Q: What does r2SCAN give for ScNi2 on AlGaN2(000-1)?
A: The interfacial energy is 0.83 J/m2.

Q: What does a dielectric-dependent hybrid + SOC give for CaHfO3/LaGa0.25Sc0.75O3 on CaHfO3(001) (remark: this method failed a lab check: barrier for electrons)?
A: The electron barrier from CaHfO$_3$ into LaGa$_{0.25}$Sc$_{0.75}$O$_3$ is 0.137 eV.

Task: estimate the r2SCAN with HSE06 band edges result for Zr$_5$Si$_3$ on top of GaN(0001) (remark: this method failed its lab check).
Answer: n-type SBH 0.21 eV and p-type SBH 2.95 eV

Task: estimate the r2SCAN with HSE06 band edges result for TiAl$_3$ on top of SiGe(001) (remark: this method failed its lab check).
Answer: n-type SBH 0.52 eV and p-type SBH 0.51 eV

Task: estimate the r2SCAN+rVV10 with HSE06 band edges result for CoSi$_2$(111) on an InVO$_4$(010) substrate (remark: this method failed a lab check: a barrier's change between two metals on one substrate).
Answer: n-type SBH 1.90 eV and p-type SBH 2.75 eV

Task: estimate the r2SCAN+rVV10 result for I4/mmm Gd2BiO2(001) on R-3m CuGaO2(01-12).
Answer: minimum distance across the interface d$_{min}$ 2.37 Å and interfacial dipole shift 0.64 eV

Q: What does HSE06 + SOC give for an In$_{0.375}$Al$_{0.625}$As$_{0.6875}$Sb$_{0.3125}$/AlAsSb (43.75% Sb) heterostructure on a (001) InP substrate?
A: The electron barrier from In$_{0.375}$Al$_{0.625}$As$_{0.6875}$Sb$_{0.3125}$ into AlAs$_{0.5625}$Sb$_{0.4375}$ is 0.051 eV, the hole barrier from In$_{0.375}$Al$_{0.625}$As$_{0.6875}$Sb$_{0.3125}$ into AlAs$_{0.5625}$Sb$_{0.4375}$ is 0.171 eV, the computed energy gap of In$_{0.375}$Al$_{0.625}$As$_{0.6875}$Sb$_{0.3125}$ is 1.331 eV and the computed energy gap of AlAs$_{0.5625}$Sb$_{0.4375}$ is 1.553 eV.

Q: What does r2SCAN with HSE06 band edges give for Pt$_3$Ga on top of ZnO(0001) (remark: this method failed its lab check)?
A: The n-type SBH is 0.37 eV and the p-type SBH is 2.13 eV.

Task: estimate the HSE06 with r2SCAN's spin-orbit shift result for the Mo$_{0.75}$W$_{0.25}$S$_2$/WS$_2$ vdW heterojunction.
Answer: computed energy gap of WS$_2$ 2.044 eV and computed energy gap of Mo$_{0.75}$W$_{0.25}$S$_2$ 2.064 eV

Q: What does r2SCAN+rVV10 give for PtSn(10$\bar{1}$0) deposited on CaAgP(10$\bar{1}$0) (remark: this method failed a lab check: work of separation)?
A: The work of separation is 1.57 J/m2.

Task: estimate the r2SCAN result for Pd$_2$B on top of CdTe(110).
Answer: interfacial energy 0.52 J/m2

Q: What does r2SCAN+rVV10 give for Nb$_3$S$_4$(10$\bar{1}$0) deposited on ZrRu(110)?
A: The work of separation is 2.60 J/m2, the minimum distance across the interface d$_{min}$ is 2.44 Å and the Φ(Nb$_3$S$_4$) − Φ(ZrRu) is -0.72 eV.